formula & symmetry & functional & remark & result \\
\hline
Ga$_2$LiNi & Fm$\bar{3}$m & r2SCAN+rVV10 & - & ratio of the second-greatest to the greatest of the three principal plasma energies 1; share of sunlight that a flat surface absorbs 36 %; transmittance of daylight through a film 10 nm thick 25 %; plasmonic quality −ε1/ε2 at 633 nm 0.00; reflectance at 633 nm 37 %; contrast of the reflectance between polarisations at 633 nm 0 points \\
GeLu$_3$S$_2$ & C2/c & DFT (r2SCAN) & - & ratio of the second-greatest to the greatest of the three principal plasma energies 0.99; share of sunlight that a flat surface absorbs 58 %; transmittance of daylight through a film 10 nm thick 50 %; plasmonic quality −ε1/ε2 at 633 nm 0.00; reflectance at 633 nm 30 %; contrast of the reflectance between polarisations at 633 nm 1 points \\
Li$_3$Mg$_2$Si$_5$ & P4/mmm & DFT (r2SCAN) & - & ratio of the second-greatest to the greatest of the three principal plasma energies 1; share of sunlight that a flat surface absorbs 29 %; transmittance of daylight through a film 10 nm thick 22 %; plasmonic quality −ε1/ε2 at 250 nm 0.85; reflectance at 250 nm 70 %; contrast of the reflectance between polarisations at 250 nm 20 points \\
Al$_5$Ga & P6$_3$/mmc & DFT (r2SCAN) & - & ratio of the second-greatest to the greatest of the three principal plasma energies 0.92; share of sunlight that a flat surface absorbs 8 %; transmittance of daylight through a film 10 nm thick 8 %; plasmonic quality −ε1/ε2 at 633 nm 2.71; reflectance at 633 nm 92 %; contrast of the reflectance between polarisations at 633 nm 0 points \\
Ag3Mg2O3 & R-3m & DFT (r2SCAN) & - & ratio of the second-greatest to the greatest of the three principal plasma energies 1; share of sunlight that a flat surface absorbs 60 %; transmittance of daylight through a film 10 nm thick 41 %; plasmonic quality −ε1/ε2 at 633 nm 0.00; reflectance at 633 nm 44 %; contrast of the reflectance between polarisations at 633 nm 11 points \\
N$_4$SiTa$_3$ & Pm$\bar{3}$m & DFT (r2SCAN) & - & ratio of the second-greatest to the greatest of the three principal plasma energies 1; share of sunlight that a flat surface absorbs 22 %; transmittance of daylight through a film 200 nm thick 0.00 %; plasmonic quality −ε1/ε2 at 555 nm 0.94; reflectance at 555 nm 71 %; contrast of the reflectance between polarisations at 555 nm 0 points \\
Pt5SiSb & P4/mmm & DFT (r2SCAN) & - & ratio of the second-greatest to the greatest of the three principal plasma energies 0.76; share of sunlight that a flat surface absorbs 41 %; transmittance of daylight through a film 10 nm thick 15 %; plasmonic quality −ε1/ε2 at 532 nm 0.00; reflectance at 532 nm 58 %; contrast of the reflectance between polarisations at 532 nm 1 points \\
BiInNa & P4/nmm & r2SCAN+rVV10 & - & ratio of the second-greatest to the greatest of the three principal plasma energies 1; share of sunlight that a flat surface absorbs 54 %; transmittance of daylight through a film 10 nm thick 34 %; plasmonic quality −ε1/ε2 at 1550 nm 2.68; reflectance at 1550 nm 68 %; contrast of the reflectance between polarisations at 1550 nm 66 points \\
Y3GeSi5 & P-62m & DFT (r2SCAN) & - & ratio of the second-greatest to the greatest of the three principal plasma energies 1; share of sunlight that a flat surface absorbs 29 %; transmittance of daylight through a film 10 nm thick 21 %; plasmonic quality −ε1/ε2 at 555 nm 0.95; reflectance at 555 nm 70 %; contrast of the reflectance between polarisations at 555 nm 28 points \\
CHf$_4$N$_3$ & P6$_3$mc & DFT (r2SCAN) & - & ratio of the second-greatest to the greatest of the three principal plasma energies 1; share of sunlight that a flat surface absorbs 40 %; transmittance of daylight through a film 10 nm thick 47 %; plasmonic quality −ε1/ε2 at 532 nm 0.38; reflectance at 532 nm 48 %; contrast of the reflectance between polarisations at 532 nm 4 points \\
C$_6$Nb$_5$Ta & C2/m & DFT (r2SCAN) & - & ratio of the second-greatest to the greatest of the three principal plasma energies 0.98; share of sunlight that a flat surface absorbs 36 %; transmittance of daylight through a film 10 nm thick 43 %; plasmonic quality −ε1/ε2 at 633 nm 0.33; reflectance at 633 nm 50 %; contrast of the reflectance between polarisations at 633 nm 0 points \\
Al$_3$Ca & P6$_3$/mmc & DFT (r2SCAN) & - & ratio of the second-greatest to the greatest of the three principal plasma energies 0.93; share of sunlight that a flat surface absorbs 28 %; transmittance of daylight through a film 10 nm thick 17 %; plasmonic quality −ε1/ε2 at 350 nm 0.99; reflectance at 350 nm 69 %; contrast of the reflectance between polarisations at 350 nm 9 points \\
CuPd$_3$Zn$_5$ & C2/m & DFT (r2SCAN) & - & ratio of the second-greatest to the greatest of the three principal plasma energies 0.77; share of sunlight that a flat surface absorbs 26 %; transmittance of daylight through a film 10 nm thick 48 %; plasmonic quality −ε1/ε2 at 633 nm 1.57; reflectance at 633 nm 74 %; contrast of the reflectance between polarisations at 633 nm 20 points \\
ordered Ag$_4$Br$_{0.5}$Cl$_{0.5}$ & Amm2 & DFT (r2SCAN) & - & ratio of the second-greatest to the greatest of the three principal plasma energies 0.89; share of sunlight that a flat surface absorbs 41 %; transmittance of daylight through a film 10 nm thick 34 %; plasmonic quality −ε1/ε2 at 633 nm 0.00; reflectance at 633 nm 59 %; contrast of the reflectance between polarisations at 633 nm 9 points \\
Pr$_2$Sb$_4$Zn & P$\bar{4}$m2 & DFT (r2SCAN) & - & ratio of the second-greatest to the greatest of the three principal plasma energies 1; share of sunlight that a flat surface absorbs 48 %; transmittance of daylight through a film 10 nm thick 29 %; plasmonic quality −ε1/ε2 at 633 nm 0.00; reflectance at 633 nm 45 %; contrast of the reflectance between polarisations at 633 nm 1 points \\
arsenic monoselenide & Cmcm & DFT (r2SCAN) & - & ratio of the second-greatest to the greatest of the three principal plasma energies 0.93; share of sunlight that a flat surface absorbs 17 %; transmittance of daylight through a film 10 nm thick 33 %; plasmonic quality −ε1/ε2 at 633 nm 4.55; reflectance at 633 nm 83 %; contrast of the reflectance between polarisations at 633 nm 34 points \\
Al$_{12}$Li$_4$MgZn$_{12}$ & I$\bar{4}$3m & DFT (r2SCAN) & - & ratio of the second-greatest to the greatest of the three principal plasma energies 1; share of sunlight that a flat surface absorbs 24 %; transmittance of daylight through a film 10 nm thick 7 %; plasmonic quality −ε1/ε2 at 250 nm 3.19; reflectance at 250 nm 83 %; contrast of the reflectance between polarisations at 250 nm 0 points \\
CuIn$_8$O$_8$ & Fm$\bar{3}$m & DFT (r2SCAN) & - & ratio of the second-greatest to the greatest of the three principal plasma energies 1; share of sunlight that a flat surface absorbs 72 %; transmittance of daylight through a film 10 nm thick 69 %; plasmonic quality −ε1/ε2 at 633 nm 0.00; reflectance at 633 nm 19 %; contrast of the reflectance between polarisations at 633 nm 0 points \\
Sr2LaO3 & R-3m & r2SCAN+rVV10 & only rough, in a semimetal & ratio of the second-greatest to the greatest of the three principal plasma energies 1 \\
PrNdTe2 & R-3m & r2SCAN+rVV10 & - & ratio of the second-greatest to the greatest of the three principal plasma energies 1; share of sunlight that a flat surface absorbs 42 %; plasmonic quality −ε1/ε2 at 800 nm 3.15; reflectance at 800 nm 82 %; contrast of the reflectance between polarisations at 800 nm 0 points \\
rhodium ditelluride & Pnnm & DFT (r2SCAN) & - & ratio of the second-greatest to the greatest of the three principal plasma energies 0.96; share of sunlight that a flat surface absorbs 51 %; plasmonic quality −ε1/ε2 at 1064 nm 0.42; reflectance at 1064 nm 54 %; contrast of the reflectance between polarisations at 1064 nm 12 points \\
Mg6GeAsN2 & Fm-3m & DFT (r2SCAN) & - & ratio of the second-greatest to the greatest of the three principal plasma energies 1; share of sunlight that a flat surface absorbs 68 %; transmittance of daylight through a film 200 nm thick 12 %; plasmonic quality −ε1/ε2 at 555 nm 0.00; reflectance at 555 nm 23 %; contrast of the reflectance between polarisations at 555 nm 0 points \\
Y7Cu2P3S5 & P3m1 & DFT (r2SCAN) & - & ratio of the second-greatest to the greatest of the three principal plasma energies 1; share of sunlight that a flat surface absorbs 52 %; transmittance of daylight through a film 10 nm thick 59 %; plasmonic quality −ε1/ε2 at 633 nm 0.00; reflectance at 633 nm 33 %; contrast of the reflectance between polarisations at 633 nm 18 points \\
CoGa$_2$ & Fm$\bar{3}$m & DFT (r2SCAN) & - & ratio of the second-greatest to the greatest of the three principal plasma energies 1; share of sunlight that a flat surface absorbs 34 %; transmittance of daylight through a film 10 nm thick 31 %; plasmonic quality −ε1/ε2 at 555 nm 0.12; reflectance at 555 nm 49 %; contrast of the reflectance between polarisations at 555 nm 1 points \\
CN$_3$Ti$_4$ & R$\bar{3}$m & DFT (r2SCAN) & - & ratio of the second-greatest to the greatest of the three principal plasma energies 1; share of sunlight that a flat surface absorbs 36 %; transmittance of daylight through a film 10 nm thick 61 %; plasmonic quality −ε1/ε2 at 532 nm 0.00; reflectance at 532 nm 26 %; contrast of the reflectance between polarisations at 532 nm 1 points \\
La$_2$OSc$_2$ & P4/mmm & DFT (r2SCAN) & - & ratio of the second-greatest to the greatest of the three principal plasma energies 0.87; share of sunlight that a flat surface absorbs 40 %; transmittance of daylight through a film 10 nm thick 31 %; plasmonic quality −ε1/ε2 at 633 nm 0.39; reflectance at 633 nm 59 %; contrast of the reflectance between polarisations at 633 nm 2 points \\
CuAu-type InMg & - & DFT (r2SCAN) & - & ratio of the second-greatest to the greatest of the three principal plasma energies 1; share of sunlight that a flat surface absorbs 16 %; transmittance of daylight through a film 10 nm thick 12 %; plasmonic quality −ε1/ε2 at 633 nm 0.81; reflectance at 633 nm 81 %; contrast of the reflectance between polarisations at 633 nm 15 points \\
Ni2Al2GeSi & Pnma & DFT (r2SCAN) & - & ratio of the second-greatest to the greatest of the three principal plasma energies 0.84; share of sunlight that a flat surface absorbs 37 %; transmittance of daylight through a film 10 nm thick 45 %; plasmonic quality −ε1/ε2 at 800 nm 2.30; reflectance at 800 nm 81 %; contrast of the reflectance between polarisations at 800 nm 1 points \\
La2AcPo3 & P-3m1 & DFT (r2SCAN) & - & ratio of the second-greatest to the greatest of the three principal plasma energies 1; share of sunlight that a flat surface absorbs 55 %; transmittance of daylight through a film 10 nm thick 78 %; plasmonic quality −ε1/ε2 at 633 nm 0.08; reflectance at 633 nm 26 %; contrast of the reflectance between polarisations at 633 nm 0 points \\
Zr2AlSi & Amm2 & r2SCAN+rVV10 & - & ratio of the second-greatest to the greatest of the three principal plasma energies 0.72; share of sunlight that a flat surface absorbs 50 %; transmittance of daylight through a film 10 nm thick 26 %; plasmonic quality −ε1/ε2 at 633 nm 0.00; reflectance at 633 nm 46 %; contrast of the reflectance between polarisations at 633 nm 8 points \\
In3Se & R-3m & r2SCAN+rVV10 & - & ratio of the second-greatest to the greatest of the three principal plasma energies 1; share of sunlight that a flat surface absorbs 33 %; transmittance of daylight through a film 200 nm thick 0.00 %; plasmonic quality −ε1/ε2 at 555 nm 0.38; reflectance at 555 nm 65 %; contrast of the reflectance between polarisations at 555 nm 0 points \\
Ba$_{15}$O$_{14}$ & P$\bar{3}$m1 & DFT (r2SCAN) & - & ratio of the second-greatest to the greatest of the three principal plasma energies 1; share of sunlight that a flat surface absorbs 88 %; plasmonic quality −ε1/ε2 at 1550 nm 0.21; reflectance at 1550 nm 29 %; contrast of the reflectance between polarisations at 1550 nm 8 points \\